DFT results

Crystal  Symmetry  System  Theory  Result
Ba2SrI6  P-62m  uniaxial strain ∥ [11-20]: +0.8%  r2SCAN meta-GGA  mean atomic volume 41.1 Å³ per atom
MgCd3Se4  R3m  -  vdW-DF-C09  electron effective mass m* 0.09 m₀